| compound | symmetry | functional | result |
|---|---|---|---|
| TaFe2Ru | F-43m | DFT (r2SCAN) | mean Bader charge (Ta) 1.14 e; mean Bader charge (Fe) -0.01 e; mean Bader charge (Ru) -1.13 e |
| HfNiZn₅ | P4/mmm | DFT (r2SCAN) | unscreened plasma energy of free electrons 4.95 eV; lowest plasmon 13.88 eV; plasmonic quality −ε1/ε2 at 633 nm 0.18; sunlight absorbed by an opaque piece 40 %; daylight through a 10 nm film 29 %; width of hyperbolic range 0.00 eV |
| RhIn4 | P4/mmm | DFT (r2SCAN) | field gradient Vzz (In) 17.5 ×10²¹ V/m²; field gradient's asymmetry (In) 0.25; quadrupole coupling size (In) 326 MHz; highest NQR line (In) 54.0 MHz |
| ZrPdAl5 | P4/mmm | DFT (r2SCAN) | volume 17.1 Å³ per atom |
| At₂Cl₂Cs₂Pb | I4/mmm | r2SCAN+rVV10 | electron density of states mass 0.78 m_e; effective density of conduction states at 300 K 1.7e+19 per cm³; distance to the next conduction band 0.00 eV; hole mass 0.88 m_e; hole density of states mass 1.7 m_e; effective density of valence states at 300 K 5.6e+19 per cm³ |
| Cs₂F₆NaNi | C2/m | r2SCAN+U shifted to the HSE06 gap | onset of direct absorption at 1 per μm 4.04 eV; computed onset above band gap 1.18 eV; onset of direct absorption at 10 per μm 5.29 eV; direct absorption at 589 nm 0.00 per μm; efficiency of an ideal solar cell 0.5 μm thick by direct absorption 0.5 % |
| SrCu3Zn | Imma | DFT (r2SCAN) | elastic constant (C11) 98.8 GPa; elastic constant (C12) 47.9 GPa; elastic constant (C13) 56.4 GPa; elastic constant (C22) 92.3 GPa; elastic constant (C23) 40.2 GPa; elastic constant (C33) 108 GPa |
| BaSrZrSnO6 | F-43m | DFT (r2SCAN) | bulk over shear modulus 1.67; longitudinal sound speed 6.89 km/s; transverse sound speed 3.98 km/s; mean sound speed 4.42 km/s; Debye temperature 544 K; minimum lattice thermal conductivity 1.4 W/(m K) |
| Hf₅IrRu₄ | P4/mmm | DFT (r2SCAN) | interband ε2 (3 eV) 16; interband ε2 (5 eV) 14 |
| C14H9BrO3S | P21 | r2SCAN+rVV10 | field gradient Vzz (S) 15.9 ×10²¹ V/m²; field gradient's asymmetry (S) 0.48; quadrupole coupling size (S) 26.7 MHz; highest NQR line (S) 13.9 MHz; field gradient Vzz (Br) 76.0 ×10²¹ V/m²; field gradient's asymmetry (Br) 0.11 |
| Chevrel phase ErMo₆S₈ | - | DFT (r2SCAN) | interband ε2 (3 eV) 14; interband ε2 (5 eV) 12 |
| HKO | P2₁/c | DFT (r2SCAN) | electron mass (normal to the bc plane) 0.47 m_e; electron mass (along c) 0.47 m_e; electron mass (along b) 0.47 m_e |